Computed values

HSE06 run on rhombohedral Ba3Mn2IrO9(10-11) slab (R-3m), BaO termination above Ba, from the bulk band edges finished: CBM depth below vacuum = 2.17 eV
r²SCAN+U run on orthorhombic KBaFeO3(021) slab (Cmce), BaFeO2 termination above K and, on the other side, Ba termination above O finished: averaged surface energy E_surf = 0.65 J/m2, filled surface-state position with respect to the VB maximum = 0.25 eV, E_CBM − E_SS (lowest unoccupied surface state) = 1.70 eV, average tensile surface stress (τ_11 + τ_22)/2 = 0.5 N/m
r²SCAN+rVV10 with HSE06 band edges run on orthorhombic Cs2CdSn3Se8 (P212121), cesium vacancy, crystallographic site 4a located at 0.25, 0.88, 0.05 (remark: further charges may be stable) finished: unpaired-spin count for q = 0 = 1, unpaired-spin count for q = -1 = 0.00
r²SCAN with HSE06 band edges run on kesterite Cu2MgSnSe4, lithium substituting for magnesium, in the growth regime where the defect forms most readily finished: defect formation energy E^f for a mid-gap Fermi level = 0.29 eV
r2SCAN run on monoclinic FeRuO4 (P21/c) finished: ΔH_f = -1.33 eV/atom
r2SCAN run on C1b MnAuSn(110) slab, MnAuSn termination above MnAuSn finished: E_vac − E_F = 4.52 eV
r2SCAN run on CaAgSb (Pnma), (100) surface, ending in Ca over Ag (remark: The ionisation energy lies outside the usual range, so it may be wrong) finished: surface relaxation Δz of the outer Ca atoms (relative to the slab center, outward positive) = -0.32 Å
r²SCAN with HSE06 band edges run on wolframite-type GaTaO4 (P2/c), Si on Ga's site, in the growth that favours it most finished: defect formation energy E^f for a mid-gap Fermi level = -0.10 eV